{"formula": "orthorhombic HfAsS", "sg": "No. 71", "case": "(011)-oriented surface", "xc": "r2SCAN+rVV10", "surface energy [J/m2]": 0.84}
{"formula": "Rb3AuSn4", "sg": "Pmmn", "case": "(110) surface", "xc": "DFT (r2SCAN)", "remark": "may be polar", "surface energy [J/m2]": 0.25}
{"formula": "tetragonal CoOs2B2", "sg": "No. 127", "case": "(201)-oriented surface", "xc": "DFT (r2SCAN)", "surface energy [J/m2]": 2.22}
{"formula": "cubic Gd3Ni6Ga2", "sg": "No. 229", "case": "(310)-oriented surface", "xc": "DFT (r2SCAN)", "surface energy [J/m2]": 1.56}
{"formula": "hexagonal Sc2SbTe", "sg": "No. 194", "case": "(10-10)-oriented surface", "xc": "r2SCAN+rVV10", "surface energy [J/m2]": 0.88}
{"formula": "monoclinic ScO2", "sg": "No. 12", "case": "(11-1)-oriented surface", "xc": "DFT (r2SCAN)", "surface energy [J/m2]": 1.02}
{"formula": "triclinic Bi24RuSb7S48", "sg": "No. 1", "case": "(111)-oriented surface", "xc": "r2SCAN+rVV10", "surface energy [J/m2]": 0.30}
{"formula": "monoclinic AgHg2InS4", "sg": "No. 8", "case": "(20-1)-oriented surface", "xc": "DFT (r2SCAN)", "surface energy [J/m2]": 0.25}
{"formula": "monoclinic ThTa2O7", "sg": "No. 12", "case": "(100)-oriented surface", "xc": "DFT (r2SCAN)", "surface energy [J/m2]": 0.94}
{"formula": "monoclinic MgCoO2", "sg": "No. 11", "case": "(21-2)-oriented surface", "xc": "r2SCAN+U+rVV10", "surface energy [J/m2]": 1.24}
{"formula": "monoclinic NbW2O8", "sg": "No. 11", "case": "(001)-oriented surface", "xc": "r2SCAN+rVV10", "remark": "perhaps lowered by a distortion", "surface energy [J/m2]": 0.69}
{"formula": "Mn3Co4Ge", "sg": "I4/mmm", "case": "(116) surface", "xc": "RPBE", "surface energy [J/m2]": 2.05}
{"formula": "trigonal PrAl2Si2", "sg": "No. 164", "case": "(0001)-oriented surface", "xc": "DFT (r2SCAN)", "surface energy [J/m2]": 0.89}
{"formula": "monoclinic MgZnGa", "sg": "No. 12", "case": "(20-1)-oriented surface", "xc": "DFT (r2SCAN)", "surface energy [J/m2]": 0.71}
{"formula": "cubic Er4Pd3Cu", "sg": "No. 229", "case": "(321)-oriented surface", "xc": "DFT (r2SCAN)", "surface energy [J/m2]": 1.24}
{"formula": "Tl2ZnSnSe4", "sg": "I-42m", "case": "(100) surface", "xc": "DFT (r2SCAN)", "surface energy [J/m2]": 0.20}
{"formula": "rhombohedral Sc4Ti3SnO14", "sg": "No. 166", "case": "(10-17)-oriented surface", "xc": "DFT (r2SCAN)", "remark": "perhaps lowered by a distortion", "surface energy [J/m2]": 1.00}
{"formula": "trigonal Mn2In2Ge", "sg": "No. 164", "case": "(001)-oriented surface", "xc": "DFT (r2SCAN)", "surface energy [J/m2]": 0.77}
{"formula": "rhombohedral ScNi6Ge4", "sg": "No. 166", "case": "(01-12)-oriented surface", "xc": "DFT (r2SCAN)", "surface energy [J/m2]": 1.30}
{"formula": "monoclinic Sr2SiS4", "sg": "No. 4", "case": "(101)-oriented surface", "xc": "r2SCAN+rVV10", "surface energy [J/m2]": 0.55}
{"formula": "C14 FeBe2", "sg": "P63/mmc", "case": "(21-30) surface", "xc": "DFT (r2SCAN)", "surface energy [J/m2]": 3.00}
{"formula": "alpha-Sr2VO4", "sg": "I4/mmm", "case": "(001) surface", "xc": "DFT (r2SCAN)", "surface energy [J/m2]": 0.73}
{"formula": "trigonal Zr(HPO3)2", "sg": "No. 164", "case": "(0001)-oriented surface", "xc": "r2SCAN+D4", "surface energy [J/m2]": 0.13}
{"formula": "hexagonal Mg2Co3Si", "sg": "No. 194", "case": "(10-12)-oriented surface", "xc": "DFT (r2SCAN)", "surface energy [J/m2]": 1.78}
{"formula": "Fe3AlC", "sg": "R-3m", "case": "(01-12) surface", "xc": "DFT (r2SCAN)", "surface energy [J/m2]": 2.42}
{"formula": "orthorhombic Hf4RhCu", "sg": "No. 65", "case": "(100)-oriented surface", "xc": "r2SCAN+rVV10", "surface energy [J/m2]": 2.26}
{"formula": "Rh3Pt", "sg": "I4/mmm", "case": "(213) surface", "xc": "DFT (r2SCAN)", "surface energy [J/m2]": 2.40}
{"formula": "orthorhombic Gd3Zn11", "sg": "No. 71", "case": "(100)-oriented surface", "xc": "DFT (r2SCAN)", "surface energy [J/m2]": 1.24}
{"formula": "CdAl2Se4", "sg": "Fd-3m", "case": "(210) surface", "xc": "DFT (r2SCAN)", "surface energy [J/m2]": 0.51}
{"formula": "orthorhombic PbHfS3", "sg": "No. 62", "case": "(101)-oriented surface", "xc": "r2SCAN+rVV10", "surface energy [J/m2]": 0.42}
{"formula": "T′-La2CuO4", "case": "(103)-oriented surface", "xc": "DFT (r2SCAN)", "surface energy [J/m2]": 0.89}
{"formula": "Hf4BeN2", "sg": "Cmcm", "case": "(130) surface", "xc": "DFT (r2SCAN)", "surface energy [J/m2]": 2.03}